According to B3LYP-D4/C-PCM, the second intermediate in the aqueous oxidation of the In-P bond of In(OH)2(H2O)-PH2 (a cluster model of InP) by H2O2 (4 further explicit waters, etchant at 1 mol/L, multistep oxidation; at this point: with the bond whole and no new group other than water on the metal after the oxidant has split) has a length of the In–P bond to the leaving group of 2.709 Å.

According to B3LYP-D4/C-PCM, the first intermediate on the reaction profile for In-P bond breaking in water with HF as the etchant (InP represented by the InCl2(H2O)-PH2 cluster) (3 further explicit waters, etchant at 1 mol/L, a path on which the metal first binds the new group; at this point: with the bond whole and no new group other than water on the metal) has a length of the In–P bond to the leaving group of 2.674 Å.